| formula | symmetry | method | result |
|---|---|---|---|
| monoclinic Sb6Sc5Y | C2/m | r²SCAN+rVV10 | electrons per atom (filled shells, Y 4d) 2.1; electrons per atom (filled shells, Sc 3d) 1.8; band centre from the Fermi level (filled shells, Sc 3d) -2.16 eV; electrons per atom (filled shells, Sb 5s) 1.6; band centre from the Fermi level (filled shells, Sb 5s) -9.31 eV; electrons per atom (filled shells, Sb 5p) 4.0 |
| orthorhombic LaRh3Sb | Cmcm | r2SCAN meta-GGA | electrons per atom (filled shells, Sb 5s) 1.4; band centre from the Fermi level (filled shells, Sb 5s) -10.56 eV; electrons per atom (filled shells, Sb 5p) 3.1; band centre from the Fermi level (filled shells, Sb 5p) -4.42 eV |
| ThTa6Cl18 | R-3 | r²SCAN+rVV10 | electrons per atom (filled shells, Th 6d) 1.9; electrons per atom (filled shells, Th 5f) 0.6; band centre from the valence band top (filled shells, Th 5f) -4.14 eV; electrons per atom (filled shells, Ta 5d) 3.6; band centre from the valence band top (filled shells, Ta 5d) -3.38 eV; electrons per atom (filled shells, Cl 3p) 5.3 |
| tetragonal Co3Ni | P4/mmm | r2SCAN meta-GGA | energy of formation 0.0 eV/atom |
| ThPu2N4 | Cmcm | r2SCAN meta-GGA | volume 15 Å³/atom |
| CsRbCa2Sb2 | P4mm | r²SCAN+rVV10 | electron density of states mass 0.78 m_e; effective density of conduction states at 300 K 1.7e+19 per cm³; distance to the next conduction band 0.20 eV; hole mass 3.7 m_e; hole density of states mass 9.9 m_e; effective density of valence states at 300 K 7.8e+20 per cm³ |
| orthorhombic IO4PbRe | Pmn21 | r2SCAN meta-GGA | mean Bader basin volume (Pb) 24.2 Å³; mean Bader basin volume (Re) 11.4 Å³; mean Bader basin volume (O) 16.4 Å³; mean Bader basin volume (I) 42.0 Å³ |
| hexagonal CrRh6W | P-6m2 | r2SCAN meta-GGA | elastic constant (C11) 467 GPa; elastic constant (C12) 173 GPa; elastic constant (C13) 165 GPa; elastic constant (C33) 517 GPa; elastic constant (C44) 102 GPa |